DFT results

1. Ba1 P1 Pt1 (space group P2_13, #198): GGA-PBEsol enthalpy of formation -1.11 eV/atom
2. O8 Ti3 Zr1 (space group C222, #21): r2SCAN meta-GGA (remark: doubtful: it includes the strain energy of another functional's geometry) enthalpy of formation -3.39 eV/atom
3. wurtzite silicon carbide: r2SCAN meta-GGA (remark: doubtful: it includes the strain energy of another functional's geometry) enthalpy of formation -0.36 eV/atom; vs observed: SiC (phase not stated): formation enthalpy = -65.3 kJ/mol (298 K, marked uncertain)
4. Al2 As2 Ga3 Sb3 (space group Imm2, #44): GGA-PBEsol enthalpy of formation -0.19 eV/atom
5. BiNbTe4 (space group P21/m): PET-MAD-S 1.6 (machine-learned potential) enthalpy of formation -0.25 eV/atom
6. F4 Mg1 Zn1 (space group Cmmm, #65): SevenNet-l3i5 (machine-learned potential) enthalpy of formation -2.96 eV/atom
7. Pb8S3Se5 (space group P2/m): DFT-LDA enthalpy of formation -0.63 eV/atom
8. MnCoNi2 (space group Pmmm): r2SCAN meta-GGA (remark: doubtful: it includes the strain energy of another functional's geometry) enthalpy of formation 0.00 eV/atom
9. C1 Hf4 N4 Ti1 (space group R3m, #160): GGA-PBE enthalpy of formation -1.60 eV/atom
10. ZrMoN2 (space group P-3m1): r2SCAN meta-GGA (remark: doubtful: it includes the strain energy of another functional's geometry) enthalpy of formation -0.94 eV/atom
11. Hf1 N3 Nb1 Ti1 (space group Imm2, #44): GGA-PBEsol enthalpy of formation -1.72 eV/atom
12. Ni1 Pt3 Si4 (space group R3, #146): GGA-PBEsol enthalpy of formation -0.46 eV/atom
13. Al1 B4 N5 (space group R3m, #160): SevenNet-0 (machine-learned potential) enthalpy of formation -1.04 eV/atom
14. Ge3 Sn1 Te4 (space group Cmmm, #65): GGA-PBE enthalpy of formation -0.12 eV/atom
15. In2 O2 Te1 (space group I4/mmm, #139): r2SCAN meta-GGA enthalpy of formation -1.08 eV/atom
16. Cr3 Re1 (space group P4/mmm, #123): PET-OMat-S (machine-learned potential) enthalpy of formation 0.03 eV/atom
17. Ni2GeSi2 (space group I4/mmm): MACE-MPA-0 (machine-learned potential) (remark: doubtful: it relaxed to a cell whose proportions differ from the given one's by over 8%) enthalpy of formation -0.13 eV/atom
18. Co1 Ru3 (space group Pmm2, #25): GGA-PBEsol enthalpy of formation 0.07 eV/atom
19. As1 P1 Sb2 (space group R3m, #160): GGA-PBE enthalpy of formation 0.19 eV/atom
20. TiSi5N8 (space group F-43m): PET-OMAD-S (machine-learned potential) enthalpy of formation -1.14 eV/atom
21. Cl2 Li1 Na1 (space group R-3m, #166): LAK enthalpy of formation -2.14 eV/atom
22. Au1 Ga1 Te2 (space group C2/m, #12): PET-MAD-S 1.6 (machine-learned potential) (remark: doubtful: it relaxed to a cell whose proportions differ from the given one's by over 8%) enthalpy of formation -0.11 eV/atom
23. PbSi7C8 (space group P3m1): PET-OMat-S (machine-learned potential) enthalpy of formation 0.07 eV/atom
24. Au1 Ni5 Zn6 (space group Pmmm, #47): PW91 (remark: doubtful: it includes the strain energy of another functional's geometry) enthalpy of formation -0.26 eV/atom